First-principles data

crystal	space group	functional	computed E_g [eV]
In4Pd5Zr	P4/mmm, tetragonal	HSE12s	0.00